Relaxed structures from a DFT study of ZrCp(NMe2)3 adsorbed on AlN(0001), with NH2 on three in four of the top Al atoms and NH3 on the rest

They can include metastable forms and reference structures, such as a clean host or a free molecule. Learned potentials proposed many of the starting structures, and made any amorphous part.

A slab (Al48C11H59N63Zr), relaxed in r2SCAN+rVV10 with the first 57 atoms held:
182
Lattice="10.7517 0 0 -5.3759 9.3113 0 0 0 36" pbc="T T F"
H 1.787 0.009 5
H -0.886 1.552 5
H 1.786 3.095 5
H 7.163 3.113 5
H 4.49 4.656 5
H 1.787 6.216 5
H 7.163 6.199 5
H -0.885 7.759 5
H 1.787 9.303 5
N 7.169 0.002 6.022
N 4.48 1.552 6.023
N 9.854 1.552 6.022
N 1.793 3.106 6.022
N 7.169 3.103 6.022
N -0.896 4.656 6.023
N 4.478 4.656 6.022
N -3.583 6.209 6.023
N 1.793 6.206 6.022
N -0.897 7.76 6.023
N 4.48 7.759 6.023
N -3.583 9.31 6.023
Al 3.621 0.063 6.587
Al 0.896 1.552 6.617
Al 6.199 1.552 6.587
Al 3.62 3.041 6.587
Al -1.755 3.167 6.587
Al 0.823 4.656 6.587
Al 6.272 4.656 6.617
Al -1.755 6.144 6.587
Al 3.62 6.271 6.587
Al 0.896 7.76 6.617
Al 6.199 7.759 6.587
Al 3.621 9.248 6.587
N 3.584 0 8.482
N 8.96 0 8.482
N 0.896 1.552 8.482
N 6.272 1.552 8.482
N -1.792 3.104 8.482
N 3.584 3.104 8.482
N 0.896 4.656 8.482
N 6.272 4.656 8.482
N -1.792 6.207 8.482
N 3.584 6.207 8.482
N -4.48 7.759 8.482
N 0.896 7.759 8.482
Al 1.792 0 9.07
Al 7.168 0 9.07
Al -0.896 1.552 9.07
Al 4.48 1.552 9.07
Al 1.792 3.104 9.07
Al 7.168 3.104 9.07
Al -0.896 4.656 9.07
Al 4.48 4.656 9.07
Al -3.584 6.207 9.07
Al 1.792 6.207 9.07
Al -0.896 7.759 9.07
Al 4.48 7.759 9.07
N 1.79 0.007 10.945
N 7.162 6.203 10.946
N -0.889 7.756 10.946
N -0.892 1.549 10.952
N 4.481 1.554 10.957
N 1.786 3.103 10.95
N 7.169 3.108 10.951
N -0.894 4.654 10.957
N 4.483 4.652 10.951
N 1.794 6.212 10.951
N 4.478 7.758 10.958
N 1.788 9.309 10.951
Al -1.793 9.304 11.549
Al 8.954 0.002 11.567
Al 0.896 1.554 11.583
Al 6.28 1.555 11.566
Al 3.575 3.107 11.565
Al 8.961 3.097 11.567
Al 0.903 4.661 11.567
Al 6.271 4.654 11.582
Al -1.798 6.21 11.552
Al 3.585 6.199 11.568
Al -4.474 7.762 11.554
Al 0.899 7.759 11.583
N 3.564 3.098 13.448
N -1.804 6.209 13.427
N -4.471 7.768 13.431
N -1.791 9.298 13.422
N 0.897 1.554 13.463
N 6.277 1.563 13.451
N -1.783 3.096 13.452
N 0.902 4.675 13.452
N 6.27 4.654 13.46
N 3.596 6.193 13.453
N 0.899 7.758 13.463
N 3.573 9.306 13.452
Al 4.474 1.543 13.96
Al -0.897 4.663 13.973
Al 4.489 7.756 13.974
Al 1.803 0.004 14.063
Al 7.156 0.005 14.093
Al 9.857 1.536 14.085
Al 1.77 3.113 14.087
Al 7.178 3.114 14.088
Al 4.484 4.63 14.082
Al 1.81 6.223 14.092
Al 7.159 6.212 14.063
Al -0.898 7.749 14.054
N 7.013 0.042 15.939
N 1.872 0.098 15.929
N 9.909 1.396 15.927
N 4.433 1.47 15.887
N 1.596 3.151 15.932
N 7.314 3.216 15.935
N 4.548 4.443 15.921
N -0.931 4.753 15.904
N 7.044 6.228 15.925
N 1.945 6.354 15.936
N -0.859 7.652 15.913
N 4.576 7.74 15.908
H 1.002 0.549 16.216
H 5.23 0.9 16.203
H 3.538 1.027 16.175
H 4.518 2.428 16.241
H -1.826 4.356 16.219
H 7.089 5.261 16.247
H -0.873 5.756 16.177
H 5.411 7.179 16.181
H -0.025 8.153 16.219
H 4.683 8.709 16.23
H -0.152 4.214 16.291
H 3.707 7.34 16.274
H -0.297 2.091 16.423
H 7.977 2.603 16.386
H 1.817 3.996 16.441
H 3.703 4.228 16.432
H 2.58 5.728 16.412
H -2.925 6.674 16.388
H -1.617 8.138 16.378
H -3.531 8.513 16.402
H 1.97 8.544 16.449
H 7.216 0.886 16.453
H 9.11 1.112 16.473
H 1.928 2.363 16.471
H 6.462 3.276 16.478
H 5.105 5.081 16.474
H 1.116 6.451 16.508
H -1.691 6.48 18.227
H 1.031 1.498 18.333
H 4.556 3.125 18.269
H -1.283 2.857 18.404
H 0.388 7.557 18.357
H 4.411 5.514 18.709
H 3.239 2.051 18.762
C 3.859 2.887 19.085
H -2.018 4.977 19.105
C 0.536 1.865 19.22
C -1.5 5.935 19.16
C -0.687 2.568 19.259
C 0.59 7.049 19.31
N 3.06 4.042 19.443
N -0.08 5.759 19.377
H 1.675 6.944 19.399
C 3.938 5.184 19.647
H 4.478 2.545 19.932
H -1.96 6.523 19.972
Zr 1.091 4.222 20.131
H 3.399 6.033 20.073
H 0.258 7.721 20.118
H 4.751 4.94 20.348
C 0.997 1.718 20.551
C -0.986 2.855 20.613
H 1.915 1.234 20.854
H -1.847 3.398 20.974
C 0.053 2.324 21.412
N 1.499 5.089 21.963
H -0.21 6.297 22.069
H 3.23 3.932 22.237
H 0.12 2.385 22.488
C 0.572 5.9 22.719
C 2.542 4.556 22.813
H 1.082 6.75 23.197
H 3.131 5.362 23.277
H 0.084 5.328 23.526
H 2.135 3.943 23.635

A slab (Al48C11H59N63Zr), relaxed in r2SCAN+rVV10 with the first 57 atoms held:
182
Lattice="10.7517 0 0 -5.3759 9.3113 0 0 0 36" pbc="T T F"
H 1.787 0.009 5
H -0.886 1.552 5
H 1.786 3.095 5
H 7.163 3.113 5
H 4.49 4.656 5
H 1.787 6.216 5
H 7.163 6.199 5
H -0.885 7.759 5
H 1.787 9.303 5
N 7.169 0.002 6.022
N 4.48 1.552 6.023
N 9.854 1.552 6.022
N 1.793 3.106 6.022
N 7.169 3.103 6.022
N -0.896 4.656 6.023
N 4.478 4.656 6.022
N -3.583 6.209 6.023
N 1.793 6.206 6.022
N -0.897 7.76 6.023
N 4.48 7.759 6.023
N -3.583 9.31 6.023
Al 3.621 0.063 6.587
Al 0.896 1.552 6.617
Al 6.199 1.552 6.587
Al 3.62 3.041 6.587
Al -1.755 3.167 6.587
Al 0.823 4.656 6.587
Al 6.272 4.656 6.617
Al -1.755 6.144 6.587
Al 3.62 6.271 6.587
Al 0.896 7.76 6.617
Al 6.199 7.759 6.587
Al 3.621 9.248 6.587
N 3.584 0 8.482
N 8.96 0 8.482
N 0.896 1.552 8.482
N 6.272 1.552 8.482
N -1.792 3.104 8.482
N 3.584 3.104 8.482
N 0.896 4.656 8.482
N 6.272 4.656 8.482
N -1.792 6.207 8.482
N 3.584 6.207 8.482
N -4.48 7.759 8.482
N 0.896 7.759 8.482
Al 1.792 0 9.07
Al 7.168 0 9.07
Al -0.896 1.552 9.07
Al 4.48 1.552 9.07
Al 1.792 3.104 9.07
Al 7.168 3.104 9.07
Al -0.896 4.656 9.07
Al 4.48 4.656 9.07
Al -3.584 6.207 9.07
Al 1.792 6.207 9.07
Al -0.896 7.759 9.07
Al 4.48 7.759 9.07
N 1.79 0.007 10.946
N 7.163 6.203 10.945
N -0.889 7.757 10.945
N -0.893 1.549 10.952
N 4.481 1.554 10.957
N 1.787 3.103 10.95
N 7.169 3.108 10.952
N -0.894 4.654 10.958
N 4.483 4.652 10.951
N 1.794 6.213 10.951
N 4.478 7.759 10.958
N 1.788 9.309 10.953
Al 8.954 0.003 11.57
Al 0.895 1.555 11.582
Al 6.278 1.555 11.567
Al 3.576 3.107 11.566
Al 8.961 3.096 11.567
Al 0.904 4.661 11.567
Al 6.271 4.654 11.579
Al -1.797 6.212 11.553
Al 3.585 6.2 11.567
Al -4.474 7.762 11.552
Al 0.898 7.759 11.584
Al -1.792 9.304 11.551
N -1.803 6.212 13.427
N -4.471 7.767 13.427
N -1.788 9.298 13.425
N 0.895 1.556 13.46
N 6.275 1.563 13.452
N -1.783 3.095 13.452
N 3.565 3.099 13.45
N 0.904 4.674 13.452
N 6.272 4.655 13.457
N 3.597 6.194 13.453
N 0.897 7.759 13.464
N 3.573 9.308 13.456
Al 4.474 1.544 13.969
Al -0.897 4.664 13.968
Al 4.49 7.757 13.974
Al 1.801 0.006 14.054
Al 7.155 0.005 14.094
Al 9.86 1.539 14.094
Al 1.77 3.111 14.089
Al 7.178 3.114 14.085
Al 4.487 4.632 14.079
Al 1.809 6.224 14.087
Al 7.16 6.212 14.059
Al -0.897 7.75 14.064
N 7.005 0.045 15.939
N 1.88 0.097 15.911
N 9.889 1.383 15.939
N 4.421 1.466 15.901
N 1.59 3.161 15.931
N 7.302 3.213 15.931
N 4.542 4.442 15.918
N -0.936 4.744 15.896
N 7.053 6.231 15.923
N 1.946 6.358 15.93
N -0.872 7.646 15.93
N 4.588 7.744 15.906
H 1.034 0.561 16.24
H 5.209 0.886 16.214
H 3.516 1.024 16.173
H -1.832 4.348 16.206
H 7.068 5.264 16.245
H -0.877 5.743 16.18
H 5.424 7.184 16.179
H 4.701 8.716 16.221
H 4.512 2.418 16.267
H -0.163 4.192 16.277
H 3.722 7.351 16.284
H -0.033 8.13 16.25
H 7.183 0.896 16.449
H 9.063 1.08 16.433
H 7.964 2.607 16.393
H 1.784 4.025 16.417
H 3.686 4.191 16.392
H 2.599 5.743 16.396
H -2.886 6.647 16.367
H -1.626 8.156 16.377
H -3.52 8.507 16.373
H -0.359 2.072 16.483
H 1.881 2.385 16.511
H 6.444 3.276 16.464
H 5.068 5.077 16.504
H 1.128 6.463 16.516
H 1.964 8.555 16.458
H 7.937 4.118 18.265
H -4.05 7.567 18.313
H 4.882 3.45 18.411
H 3.809 5.648 18.408
H -1.693 6.557 18.415
H -4.975 9.014 18.719
H -3.208 9.037 18.853
C -4.101 8.41 19.014
C -2.351 4.551 19.14
C -1.78 5.842 19.222
C 5.083 3.589 19.485
C 4.046 5.731 19.481
H 5.975 3.015 19.738
H 4.166 6.789 19.721
N 5.247 4.987 19.821
H 4.235 3.145 20.029
H 3.171 5.352 20.031
C -2.242 3.944 20.413
N -4.218 7.939 20.376
C -1.321 6.033 20.549
H 8.164 2.957 20.683
Zr 6.861 5.933 20.707
H -0.84 6.924 20.928
H 0.109 0.317 21.077
H 1.862 0.408 21.284
C -1.606 4.86 21.283
C -4.373 9.03 21.309
H -1.385 4.691 22.326
H -4.479 8.649 22.326
H 4.604 4.754 22.544
N 6.406 5.807 22.711
C 5.284 5.12 23.314
H -2.601 6.848 23.26
C -3.437 6.31 23.717
H 5.61 4.261 23.922
H 4.719 5.788 23.981
H -3.017 5.504 24.34
H -3.942 7.014 24.395
